Simulation summary

We ran r2SCAN meta-GGA on hexagonal MoTe [P6/m, hexagonal] (non-spin-polarized) and found that its density is 4.61 g/cm³, its cohesive energy is 4.22 eV/atom and its states at Fermi level is 0.36 per eV per atom.